First-principles data

According to r²SCAN with semicore states, an O atom (bonded to 1 In and 2 Ga at 1.82 to 2.23 Å) in amorphous InGaZnO4 (cooled at 3 K/ps) (defect-free, quenched sample 4) (remark: such values missed their lab check; a learned potential made the glass) has a quadrupole coupling C_Q of ¹⁷O of 5.40 MHz.